{"formula": "tetragonal GaAl₂N₃", "sg": "P4/nmm", "xc": "r²SCAN", "remark": "without LO-TO splitting", "highest zone-center phonon [cm⁻¹]": 830}
{"formula": "tetragonal PdNi₂Ga", "sg": "P4/mmm", "xc": "MS-PBEl", "volume [Å³ per atom]": 12.3}
{"formula": "tetragonal Al₂CO", "sg": "P-4m2", "case": "under biaxial strain of +2% in the (001) plane, other dimensions fixed", "xc": "RS-DDH", "calculated band gap [eV]": 2.33}
{"formula": "monoclinic Rb₂ThAu₂Se₄", "sg": "C2/m", "case": "same cell size and shape as Rb₂ThAu₂Te₄", "xc": "HSEsol", "calculated smallest direct gap [eV]": 1.772}